gallium nitride (GaN), Os substituting for Ga, charge 0, spin 1/2, about Cs symmetry, nucleus: Ga with 4 N at 1.95 to 1.96 Å, 3.21 Å from the atom with the most spin; DD-PBE0 on HSE06 geometries (remark: the isotropic part lacks core polarization); isotropic hyperfine parameter a(⁶⁹Ga): 77.5 MHz; b(⁶⁹Ga) (axial hf term, A∥ = a + 2b): 2.74 MHz